Calculated properties

## a free-standing (101) film of 8 cation layers cut from tetragonal (P42/nmc) ZrO2, indexed on a 3.6 × 3.6 × 5.2 Å cell, with 4 × (O replaced by 2 F) on each face per 45 Å² cell
r2SCAN+rVV10 results
remark: not checked against measurements; it may have no barrier to the lower form; only metastable
spacing between cation layers 1 and 2 (counted from the face with the higher vacuum level): 3.091 Å
spacing between cation layers 2 and 3 (counted from the face with the higher vacuum level): 2.981 Å
spacing between cation layers 3 and 4 (counted from the face with the higher vacuum level): 2.963 Å
spacing between cation layers 4 and 5 (counted from the face with the higher vacuum level): 2.961 Å
spacing between cation layers 5 and 6 (counted from the face with the higher vacuum level): 2.973 Å
spacing between cation layers 6 and 7 (counted from the face with the higher vacuum level): 2.987 Å

## B2H6 adsorbed on bare W(110), coverage 0.88 per nm², intact
r2SCAN+rVV10 results
remark: partly dissociated, with a bond stretched by over 18%; at best metastable, as a reacted form is lower in r2SCAN+rVV10
deformation energy of the surface: 0.12 eV
deformation energy of the adsorbate: 2.09 eV
interaction energy of the deformed adsorbate and surface: -3.75 eV
nonlocal dispersion term of the adsorption energy: -0.28 eV

## formation of the ZrHF2⁺/F⁻ ion pair in electron collisions with free ZrHF3 molecules
B2GP-PLYP-D3(BJ)//ωB97X-D3(BJ) results
remark: not checked against measurements
thermochemical threshold energy at 0 K: 11.21 eV

## wurtzite AlN, Ru at an interstitial site (Ru_i), in the lowest form on its migration path
r2SCAN meta-GGA results
remark: a rival form or path lies close; not checked against measurements
relaxation volume (charge +2, Fermi level at the valence band top): 11.8 Å³
relaxation volume (charge +2, Fermi level at the conduction band bottom): 25.3 Å³

## α-Sb2Te3, Sb-site vanadium
DD-RSH-CAM results
remark: a further charge may be stable; this method missed its lab check
highest stable charge: 0.00 e
lowest stable charge: -1 e

## layered hexagonal (held flat) Al0.67Sc0.33N with B on 8.33% of the cation sites, clamped to the wurtzite phase's (0001) plane at -3% biaxial strain, one quasi-random Al28Sc16B4N48 cell
r2SCAN+rVV10 results
remark: not checked against measurements
lattice constant a: 3.148 Å
lattice constant c: 4.873 Å

## reaction Al(CH3)3* → Al(CH3)2* + CH3* on Al-terminated θ-CuAl2(001) precovered with 2.2 dmap per nm², 1.83 nm² cell, dmap: 1-dimethylamino-2-propoxide
harmonic transition-state theory on RPBE//rev-vdW-DF2 results
remark: the surface itself rearranges; the layer rearranges into a higher form than its reference, and a lower one may exist; getting through the layer probably has a higher barrier; may be too fast, as any rise to the separated fragments isn't counted
log10 of the forward rate constant in s⁻¹ (200 °C): -0.9
log10 of the forward rate constant in s⁻¹ (300 °C): 1.4
log10 of the forward rate constant in s⁻¹ (400 °C): 3.1
log10 of the reaction probability per collision from the gas (300 °C, if the layer doesn't block it): -15.5

## gaseous RhF(CO)2⁻, doublet, anion of: dicarbonylfluororhodium
ωB97X-D3(BJ) results
Hirshfeld charge on the Rh atom: 0.07 e
Hirshfeld charge on the F atom: -0.50 e
least positive Hirshfeld charge on one carbonyl ligand: -0.30 e
most positive Hirshfeld charge on one carbonyl ligand: -0.27 e
Hirshfeld spin population on the Rh atom: 0.61
Hirshfeld spin population on the F atom: 0.06

## elementary step CH3CHC(O)CHCHCCH* + * → CH2CHC(O)CHCHCCH* + H* on Mo(110)
rev-vdW-DF2 results
remark: not checked against measurements
reaction energy (each species adsorbed separately): -0.60 eV

## Ru(CH3) on Ru(0001)
RPBE//rev-vdW-DF2 results
remark: the same calculation in rev-vdW-DF2 missed its lab check
formation energy (against Ru(s), CH4(g) and H2(g)): 1.55 eV

## near-interface regular Ga–O bond, a-HfO2 on a-InGa3Zn2O8, 2.2 Å into the amorphous InGa3Zn2O8 from interface 1, total charge 0, reaction: Ga-O + NH3 → Ga-NH2 + H-O
HISS results
remark: one path at one site in one model; an end point may not be fully relaxed; more than one step, with one saddle converged; not checked against measurements
forward barrier: 1.21 eV

## NbAs in I41md, no. 109, free-standing [110] nanowire (d = 0.8 nm), 14 atoms per repeat, as Nb7As7
r2SCAN meta-GGA results
share of the bulk's bonds lost in the ideal cut (bonds of up to 3.16 Å): 29 %
share of undercoordinated atoms in the ideal cut: 86 %